First-principles data

Formula, Symmetry, Case, Theory, Remark, Heat of solution from its element [eV]
SrPtGe, P213, dilute P solute, DFT-r2SCAN, it replaces Ge; with a chemical potential of -1.19 eV for the replaced atom, -2.00
Sc5Ge4, Pnma, dilute Sn solute, DFT-r2SCAN, it replaces Ge; with a chemical potential of -0.87 eV for the replaced atom, -0.25
β-Mn3Al9Si, -, dilute Mg solute, DFT-r2SCAN, it replaces Al; with a chemical potential of -0.12 eV for the replaced atom, 0.22
Y5Pd2In4, Pbam, dilute Cr solute, DFT-r2SCAN, it replaces In; with a chemical potential of -1.03 eV for the replaced atom, 0.64
TiTaN2, P4/mmm, dilute Rh solute, DFT-r2SCAN, it replaces Ta; with a chemical potential of -1.56 eV for the replaced atom, 1.69
CoRu7, P-6m2, dilute Se solute, DFT-r2SCAN, it replaces Ru; with a chemical potential of 0.0 eV for the replaced atom, 1.46
monoclinic Nb6C5, -, dilute Sn solute, DFT-r2SCAN, it replaces Nb; with a chemical potential of -1.28 eV for the replaced atom, 4.14
yttrium tetraboride, P4/mbm, dilute Al solute, DFT-r2SCAN, it replaces Y; with a chemical potential of -3.23 eV for the replaced atom, 1.74